When MnPb$_{2}$O$_{4}$ (P4$_{2}$/mbc) is calculated with DFT (r2SCAN), the largest atom-resolved magnetic moment is 2.52 μ_B, the saturation magnetisation μ_0M_s is 0.00 T and the energy change from FM to the most stable non-FM ordering is -5 meV per magnetic atom. We ran DFT (r2SCAN) on Al$_{2}$Co(110) surface (Fm$\bar{3}$m) (no spin) and found that its WF is 4.49 eV.